First-principles data

an optimally tuned hybrid (PBE-based, with a spin-orbit correction) gives Ca2Cd15Al2Si6O32 in P-1 a computed difference between the minimum direct gap and the fundamental gap with the optimally tuned hybrid functional of 0.00 eV.
r2SCAN+rVV10 predicts that NaHg2GaTe4 in I-42m has a volume per atom of 34 A^3/atom.
r²SCAN gives Zr3SiB5 in P-3m1 a theoretical density of 5.68 g cm⁻³, a signed distance to the hull of all other phases (positive above) of 111 meV/atom, a cohesion energy of 6.74 eV/atom and an electronic DOS g(EF) of 0.15 per eV per atom.
r²SCAN gives Hf3O5F2 in P-1 a shear modulus of 66 GPa and a modulus of elasticity in tension of 170 GPa.
r2SCAN+U+rVV10 gives SrCaCuO2I2 in P4nc a theoretical density of 4.85 g cm⁻³ and a signed distance to the hull of all other phases (positive above) of 27 meV/atom.
r2SCAN+U gives trirutile NiSb2O6 a magnetic moment of 0.0 Bohr magnetons per atom.
r²SCAN predicts that the WNi6Sb (001) surface in P21/m (slab: large) has a r²SCAN adsorption energy of H of -0.76 eV, a r²SCAN adsorption energy of Cl of -1.22 eV and a r2SCAN-calculated ΔΔE_ads(H − Cl) of 0.45 eV.
r²SCAN predicts that HoIrIn in P-62m (remark: 4f levels left out) has a computed E_gap of 0.0 eV.
r²SCAN gives HgPt4Te3 in P63/mmc a computed E_gap of 0.0 eV.
r²SCAN predicts that Mg5Zn14AlO(OH)20F19 in P1 has a volume per atom of 9 A^3/atom.
r²SCAN gives the Cu2NiSiS4 (011) surface in Fmm2 a surface energy σ of 0.6 J m⁻².
B3LYP predicts that Te20O41 in P1 has an E_form of -0.9 eV/atom.